DFT results

Q: What does PBEsol give for LaAlSi (#187)?
A: The volume is 22.3 Å³/atom.

Q: What does SCAN give for CaSnTe2 (#123)?
A: The volume is 32.2 Å³/atom.